Computed values

Q: What does PET-OMAD-S (machine-learned potential) give for ordered Mg0.25Hg0.75S0.5Te0.5 (space group Amm2, orthorhombic)?
A: The VRH shear modulus G is 9.85 GPa, the modulus of elasticity (Hill average) is 27.58 GPa, the νH is 0.400, the polycrystalline P-wave velocity is 2.969 km/s, the isotropic aggregate VS is 1.210 km/s and the Debye characteristic temperature from elastic data is 132.5 K.

Q: What does PET-OMat-S (machine-learned potential) give for SrCaMgTe3 (space group C2/c)?
A: The VRH shear modulus G is 21.66 GPa, the modulus of elasticity (Hill average) is 54.41 GPa, the νH is 0.256, the polycrystalline P-wave velocity is 3.808 km/s, the isotropic aggregate VS is 2.181 km/s and the Debye characteristic temperature from elastic data is 226.1 K.

Q: What does PET-MAD-S 1.6 (machine-learned potential) give for NaSnGaF6 (space group P312)?
A: The VRH shear modulus G is 17.15 GPa, the modulus of elasticity (Hill average) is 46.80 GPa, the C11 is 86.45 GPa, the C12 is 60.11 GPa, the C13 is 45.26 GPa and the C33 is 60.70 GPa.

Task: estimate the EAM (force field) result for Cu2TiPt (space group Cmmm, orthorhombic) (remark: doubtful: it relaxed to a cell whose proportions differ from the given one's by over 8%).
Answer: VRH shear modulus G 46.25 GPa, modulus of elasticity (Hill average) 125.9 GPa, νH 0.361, polycrystalline P-wave velocity 4.311 km/s, isotropic aggregate VS 2.012 km/s and Debye characteristic temperature from elastic data 283.6 K

Task: estimate the PET-OMAD-S (machine-learned potential) result for ZnCdMgSe3 (space group Cm, monoclinic).
Answer: VRH shear modulus G 17.20 GPa, modulus of elasticity (Hill average) 46.49 GPa, νH 0.352, polycrystalline P-wave velocity 3.968 km/s, isotropic aggregate VS 1.898 km/s and Debye characteristic temperature from elastic data 216.1 K

Q: What does SevenNet-l3i5 (machine-learned potential) give for Al4Ir2Rh (space group R-3m, rhombohedral)?
A: The VRH shear modulus G is 46.54 GPa, the modulus of elasticity (Hill average) is 128.1 GPa, the C11 is 249.8 GPa, the C12 is 144.8 GPa, the C13 is 124.2 GPa and the C33 is 271.2 GPa.

Q: What does MACE-MPA-0 (machine-learned potential) give for MgCu2SiS2Te2 (space group Fmm2, orthorhombic)?
A: The VRH shear modulus G is 18.52 GPa, the modulus of elasticity (Hill average) is 49.49 GPa, the highest Gamma-point phonon wavenumber of the calculated cell is 392.5 1/cm, the νH is 0.336, the polycrystalline P-wave velocity is 4.118 km/s and the isotropic aggregate VS is 2.046 km/s.

Task: estimate the Stillinger-Weber (force field) result for ordered Cd0.75Hg0.25S0.5Se0.5 (space group R3m, rhombohedral).
Answer: VRH shear modulus G 31.90 GPa, modulus of elasticity (Hill average) 80.72 GPa, C11 102.5 GPa, C12 35.45 GPa, C13 33.14 GPa and C33 107.3 GPa